{"formula": "bcc-Mo(110)/O/bcc-Mo(110) with an interfacial O areal density of 35.6 nm⁻²", "case": "lower layer first, close-packed rows parallel", "xc": "DFT (PBEsol)", "remark": "the same calculation in r2SCAN missed its lab check; an idealized interface; the parted faces rebuild; a lower structure may exist", "work of separation at the weakest cut [J m-2]": 0.66}
{"formula": "dissociative electron attachment to gas-phase TeH(SH) producing TeH⁻ and SH", "xc": "B2GP-PLYP-D3(BJ)//ωB97X-D3(BJ)", "remark": "not checked against measurements", "thermochemical threshold at 0 K [eV]": 0.12}
{"formula": "adsorbate-free (111) surface of CoSi2 with Si/Co/Si as its top three atomic layers", "case": "O atom (in C2F3O; bonded to C, and to Si of the surface) of reacted CF3COOH (split into OH (on Co and Si) and C2F3O (on Co and Si)), adsorption density 0.91 nm⁻²", "xc": "RPBE ΔSCF on r²SCAN+rVV10 geometries", "remark": "not checked against measurements; other products may be lower", "O 1s CLS vs. C-bonded O in gas-phase CF3COOH (WF of the adsorbate-free surface added) [eV]": -2.47}
{"formula": "N solute at the (11-22)[1-100] symmetrical tilt grain boundary in hcp Ru", "case": "1 solute atom per 0.95 nm²", "xc": "DFT (r2SCAN)", "remark": "only its sign was checked against measurements; the host has moments that may be an artifact", "Rice-Wang change in work of separation per solute atom, solute at its most stable site on either fracture surface (negative if embrittling) [eV]": -2.14, "solute-induced change in work of separation, with the solute at its most stable site on either fracture surface [J m-2]": -0.36}
{"formula": "elementary step CH3NHC* + * → CH2NHC* + H* on Ir(111)", "xc": "harmonic transition-state theory on optB88-vdW//rev-vdW-DF2", "remark": "the same calculation in rev-vdW-DF2 missed its lab check on barriers", "log10(k1/s⁻¹), forward step, T = 200 °C": 1.9, "log10(k1/s⁻¹), forward step, T = 300 °C": 3.5, "log10(k1/s⁻¹), forward step, T = 400 °C": 4.6, "log10 of the backward rate constant in site⁻¹ s⁻¹ at 300 °C and unit coverages": 8.6}
{"formula": "amorphous SiO2 with 4.1 OH/nm²", "case": "reaction O-[C5H15N2Si]* + MoCl5 → O-MoCl4* + [C5H15N2Si]Cl at a full inhibitor layer of tris(dimethylamino)(methyl)silane (bound by SiMe(NMe2)3 + H* → SiC5H15N2* + C2H7N; 1.4 per nm²), 1.45 nm² periodic slab model", "xc": "optB88-vdW//r²SCAN+rVV10", "remark": "not checked against measurements; one patch of a glass that a learned potential made; the slab has a lower form", "energy of the transition state with respect to the separated reactants [eV]": 1.03, "ΔE, separated reactants → adsorbed products [eV]": -0.18, "energy of the separated products relative to the separated reactants [eV]": 0.42}
{"formula": "amorphous In-Zn oxide (In:Zn = 1:2)", "case": "O atom (bonded to 2 In and 1 Zn; to 3 In and 1 Zn without the defect; 2.12 Å from the defect) at an O vacancy (charge +2; the missing O was bonded to 3 In and 2 Zn; nearest metals Zn at 2.2 Å, In at 2.4 Å, In at 2.4 Å, Zn at 2.4 Å and In at 2.6 Å)", "xc": "DFT (r2SCAN)", "remark": "not checked against measurements; a learned potential made the glass; without the cell's charged background, about 0.2 eV higher per unit of positive charge; with the core hole its sign may differ", "O 1s binding energy shift in the initial-state approximation, relative to the O mean in the pristine film [eV]": 0.33, "initial-state oxygen 1s core-electron binding energy minus that of the same atom without the defect [eV]": 0.41}
{"formula": "Si-Si cleavage by F⁻(aq) in SiGe modeled as the Si(GeH3)2(OH)-SiH3 cluster", "case": "3 additional explicit water molecules, 1 M etchant, associative mechanism", "xc": "LC-ωPBE-D3(BJ)/SMD//B3LYP-D4", "remark": "this method missed its lab check", "Gibbs energy of activation at 25 °C taken as the largest increase from the reactants or any preceding minimum [kJ/mol]": 92.1, "log10 of the reaction rate per bond in 1/s from the Eyring equation at 25 °C with 1 M etchant": -3.3}
{"formula": "3C-SiC (space group F-43m) with 0.926% of the C atoms replaced by Sn (4.5×10²⁰ cm⁻³)", "case": "neutral dopants in a periodic supercell, undoped r2SCAN lattice parameters, without SOC", "xc": "TASK on r²SCAN geometries", "remark": "not checked against measurements", "calculated in-gap impurity band centroid above the valence band edge [eV]": 0.83, "calculated onset of the in-gap impurity band (VBM set to zero) [eV]": 0.77, "calculated in-gap impurity band maximum above the valence band edge [eV]": 0.90, "filling fraction of the dopant-induced band in the gap [%]": 100, "Sn contribution to the impurity band in the band gap [%]": 32, "contribution of the atoms neighboring Sn to the in-gap impurity band [%]": 19}
{"formula": "wurtzite ZnO", "case": "C_Zn, q = +2, with off-site relaxation of the carbon atom", "xc": "HSE06 (partly with r²SCAN force constants) + T-matrix", "remark": "not checked against measurements; the defect's scattering is probably a little low; a weak resonance can come from the cell's size; rough, as an atom is too loosely held to be harmonic", "ν_res for phonon scattering [THz]": 1.2}
{"formula": "low-density amorphous structure of InGaZnO4 at 5.53 grams per cubic centimetre", "case": "O atom (bonded to 3 In; 3.85 Å from the defect) at interstitial H (charge -1; as H on metal; nearest metals Ga at 1.6 Å, Zn at 1.7 Å, Ga at 3.1 Å, Ga at 3.1 Å and Ga at 3.1 Å)", "xc": "LAK on r²SCAN geometries", "remark": "such values missed their lab check; a learned potential made the glass; usually not the lowest form at this charge", "¹⁷O C_Q [MHz]": 2.31}
{"formula": "O vacancy near the interface of orthorhombic Hf0.5Zr0.5O2(100) on amorphous SiO2", "case": "distance to interface 1 = 0.6 Å, in a-SiO2, nearest neighbors 1 × Hf, 1 × Si", "xc": "hybrid DFT (HSE06)", "remark": "one site in one model; a metastable level; this method missed its lab check", "E(+1/0) − Ev, orthorhombic Hf0.5Zr0.5O2 [eV]": 2.77, "transition level below conduction band of orthorhombic Hf0.5Zr0.5O2 (+1/0) [eV]": 2.79, "Fermi level above the amorphous SiO2 VBM at which charge states +1 and 0 have equal formation energy [eV]": 3.33, "(+1/0) charge transition level below the CBM of amorphous SiO2 [eV]": 4.15}
{"formula": "oxygen interstitial (O_i) in a-In-Ga-Zn-O with In:Ga:Zn = 10:1:1", "case": "at a site where it rests at charge 0 as a peroxide ion, with O bonded to In at 2.24 Å, Ga at 2.26 Å, In at 2.27 Å, and O bonded to In at 2.14 Å, In at 2.29 Å", "xc": "DFT (r2SCAN)", "remark": "a learned potential made the glass; not checked against measurements, and a related check on crystals missed; a single hole may be bound too weakly; one site in one model", "effective electron–electron correlation energy U [eV]": -0.45}
{"formula": "initially clean MgO(100) with 2.8 adsorbed HF molecules per nm²", "case": "in-plane supercell area: 1.41 nm2", "xc": "RPBE//r²SCAN+rVV10", "remark": "a rebuilt layer, which a real surface needn't reach", "ΔV_vac relative to the unmodified surface, referenced to the bulk-like potential in the slab interior [eV]": 0.64}
{"formula": "two-atom system of uncharged B and Lu in free space", "case": "pair energy minus the sum of the isolated-atom energies, lowest state found", "xc": "scalar-relativistic MP2", "remark": "not checked against measurements", "potential energy of interaction with the atoms 0.15 Å apart [eV]": 10522.2, "potential energy of interaction with the atoms 0.2 Å apart [eV]": 5797.0, "potential energy of interaction with the atoms 0.25 Å apart [eV]": 3507.2, "potential energy of interaction with the atoms 0.35 Å apart [eV]": 1545.2, "potential energy of interaction with the atoms 0.4 Å apart [eV]": 1073.2, "potential energy of interaction with the atoms 0.45 Å apart [eV]": 761.1}
{"formula": "H-terminated Si(100)-(2×1), one H per dimer atom", "case": "etch step (*Ge)2(*GeH)SiH + H2O2(g) → (*Ge)(*GeH)SiH(OH) + *Ge(OH) (H2O2 breaking the Si-Ge back bond; Ge in place of three of the site's Si neighbours), in-plane supercell area: 1.18 nm2", "xc": "r²SCAN+rVV10", "equilibrium length of the newly formed Si-O bond in the optimized product structure [Å]": 1.68, "equilibrium length of the newly formed Ge-O bond in the optimized product structure [Å]": 1.91}
{"formula": "amorphous Si3N4 with 4.3×10¹⁴ cm⁻² NH2 and 4.3×10¹⁴ cm⁻² NH", "case": "reaction [C5H7O2]* + WCl5 → Cl* + [C5H7O2]WCl4 at a full inhibitor layer of acetylacetone (enol) (bound by Hacac + NH2* → C5H7O2* + NH3; 3.4 per nm²), less one molecule per cell,, 1.16 nm² periodic slab, gas held at 10 Pa", "xc": "transition-state theory on optB88-vdW//r²SCAN+rVV10", "remark": "not checked against measurements; its edge-sharing tetrahedra may be unusually reactive; one patch of a glass that a learned potential made; the slab has a lower form; with estimated vibrations", "common logarithm of the net per-site reaction rate in s⁻¹ at 250 °C, competition from other reactions ignored": -20.7, "common logarithm of the net per-site reaction rate in s⁻¹ at 400 °C, competition from other reactions ignored": -14.1, "common logarithm of the net per-site reaction rate in s⁻¹ at 550 °C, competition from other reactions ignored": -11.8}
{"formula": "atomic O adsorbed on chlorinated α-Al2O3(0001), with 5.1 terminal Cl and 5.1 bridging OH per nm²", "case": "coverage 0.73 per nm², reacted: OCl (with Cl from the surface, on Al)", "xc": "RPBE-D3//r²SCAN+rVV10", "remark": "not checked against measurements; other products may be lower", "reactive chemisorption energy, gas-phase reference (negative = exothermic) [eV]": -2.45}
{"formula": "an O vacancy near the interface of Hf0.5Zr0.5O2/SiO2 on Si(001)", "case": "0.1 Å into the amorphous SiO2 from interface 2, the first interface of SiO2 with Hf0.5Zr0.5O2, total charge +2, reaction: H in the O vacancy + H on a nearby anion → the vacancy + H2", "xc": "HISS", "remark": "one path at one site in one model; more than one step, with one saddle converged; not checked against measurements", "energy barrier from the initial state to the transition state [eV]": 0.43, "backward barrier [eV]": 1.30}
{"formula": "zinc blende AlN doped with 25% Y on the cation sites", "case": "stress-free, Al36Y12N48 SQS supercell, one configuration", "xc": "DFT-LDA", "remark": "not checked against measurements", "ΔE relative to wurtzite [meV per formula unit]": 112.8}
{"formula": "oxygen vacancy near the a-HfO2/a-Al2O3 interface", "case": "5.2 Å from interface 2 in a-HfO2, coordinated by 4 Hf", "xc": "HISS", "remark": "one site in one model; shallow levels aren't counted; a lower structure may be missing", "energetically favored charge state with the Fermi level at the top of the valence band of amorphous HfO2 [e]": 2, "q(EF = E_CBM), a-HfO2 [e]": -2}
{"formula": "the reaction Ta(CH3O)* + H* → Ta* + CH3OH* on N-terminated ε-TaN(10-11)", "xc": "r²SCAN+rVV10//rev-vdW-DF2", "remark": "the same calculation in rev-vdW-DF2 missed its lab check; only an estimate, as no saddle converged", "activation barrier from reactants adsorbed at infinite separation [eV]": 3.31}
{"formula": "an isolated pair of neutral B and Kr atoms", "case": "lowest electronic state found", "xc": "scalar-relativistic r²SCAN", "highest occupied molecular orbital energy at a separation of 0.9 Å [eV]": -3.36, "highest occupied molecular orbital energy at a separation of 1 Å [eV]": -3.29, "highest occupied molecular orbital energy at a separation of 1.1 Å [eV]": -3.31, "highest occupied molecular orbital energy at a separation of 1.2 Å [eV]": -3.37, "highest occupied molecular orbital energy at a separation of 1.3 Å [eV]": -3.42, "highest occupied molecular orbital energy at a separation of 1.4 Å [eV]": -3.46}
{"formula": "surface reaction CH2C(CH2)NC(CH3)NC(CH2)CH2* → CH2C(CH)NC(CH3)NC(CH2)CH2* + H* on the Ni-terminated δ-Ni2Si(100) surface (axes b < a < c)", "xc": "rev-vdW-DF2", "d(C–H) at the transition state for the bond being cleaved [Å]": 1.93, "magnitude of the imaginary vibrational wavenumber at the saddle point, slab kept rigid [cm⁻¹]": 451, "Bader charge on the adsorbate in the transition state (net) [e]": -1.41, "E_ZPE(TS) − E_ZPE(IS) [eV]": -0.15}
{"formula": "clean TiN(100)", "case": "tricarbonyl(1,3-cyclohexadiene)ruthenium adsorbed on a full inhibitor layer of butanethiol (bound by BuSH → C4H9S* + ½ H2; 5.6 per nm²), less one molecule per cell,, 1.78 nm² periodic slab, gas held at 10 Pa", "xc": "transition-state theory on optB88-vdW//r²SCAN+rVV10", "remark": "not checked against measurements; the reference layer relaxed to a lower form; with estimated vibrations", "lg θeq for molecular adsorption at 250 °C, with no reactions considered": -8.2}
{"formula": "Mn-for-Ti substitution complexed with V_O at a tetragonal PbTiO3 180° DW (wall plane (100))", "case": "with a and b clamped to SrTiO3, charge 0, defect at (0.5, 0.5, 0.5) and (0.5, 0.5, 0) of the non-polar parent's cell, one defect per 65 Å² of wall", "xc": "r²SCAN on r²SCAN+rVV10 geometries", "remark": "not checked against measurements; the defect partly reverses its neighbours", "absolute value of the defect energy difference between the two domains [eV]": 0.278}
{"formula": "amorphous In-Ga-Zn oxide (In:Ga:Zn = 3:1:2)", "case": "Ga atom (bonded to 4 O at 1.81 to 1.85 Å), defect-free, quenched sample 1", "xc": "LAK on r²SCAN geometries", "remark": "such values missed their lab check; a learned potential made the glass", "gallium-71 quadrupolar coupling C_Q [MHz]": 20.1}
{"formula": "electron-impact ion-pair formation from gas-phase Nb(NH2)2 yielding Nb(NH2)⁺ and NH2⁻", "xc": "r²SCAN-D4//ωB97X-D3(BJ)", "remark": "not checked against measurements", "thermochemical threshold at 0 K [eV]": 10.03}
{"formula": "CH3C(CH2)OH adsorbed on Co(0001)", "xc": "r²SCAN+rVV10//rev-vdW-DF2", "remark": "the same calculation in rev-vdW-DF2 missed its lab check on binding energies", "Gibbs adsorption energy within the harmonic approximation at 200 °C and 10 Pa [eV]": 0.01, "Gibbs adsorption energy within the harmonic approximation at 300 °C and 10 Pa [eV]": 0.29, "Gibbs adsorption energy within the harmonic approximation at 400 °C and 10 Pa [eV]": 0.56}
{"formula": "the reaction CH3CH* → CH3C* + H* on Al/Rh-terminated RhAl(110)", "xc": "RPBE//rev-vdW-DF2", "remark": "not checked against measurements", "ΔE_rxn (species adsorbed separately) [eV]": -0.14}
{"formula": "amorphous HfO2 and amorphous SiO2 between TiN(001) electrodes with 1.7 more O per nm²", "case": "Si atom (bonded to 5 O at 1.63 to 1.81 Å; bonded to the added O; 3.8 Å into the amorphous SiO2 from the electrode's outer plane) at interstitial O (2.0 Å into the amorphous SiO2 from the electrode's outer plane) in a stack", "xc": "r²SCAN ΔSCF", "remark": "atoms' shifts narrowly missed their lab check; one small model of the interface; the shift's zero is unsure by a few tenths of an eV; the frozen core made Si's shifts 12% too large in test molecules", "Si 2p binding energy shift with respect to the average in defect-free amorphous SiO2 at 3–5.5 Å from the metal [eV]": -0.48}
{"formula": "ZrSi", "sg": "No. 63", "case": "Si_i, most stable open-site configuration found, dumbbells excluded", "xc": "r²SCAN + dilute-defect thermodynamics with r²SCAN vibrations", "remark": "not checked against measurements", "log10 of the equilibrium defect concentration per lattice site at 400 °C in the stoichiometric crystal": -32.6, "log10 ceq (per lattice site) at 400 °C, Si-rich by 0.2 at.%": -22.7, "log10 ceq (per lattice site) at 400 °C, Zr-rich by 0.2 at.%": -46.7}